Computed values

rev-vdW-DF2 gives the band of the O-H stretch of hydrogen-bonded OH bonded to Si (the lower in wavenumber of 2 such; one mode per cell) at the reacting site after the step O-H* + HfCl4 → O-HfCl3* + HCl on α-quartz SiO2(10-10) with a vicinal silanol density of 7.6 nm⁻² (simulation cell of 1.3 nm²) (remark: the product may have lower forms) an avg. bond length (stretching bonds) of 0.991 Å.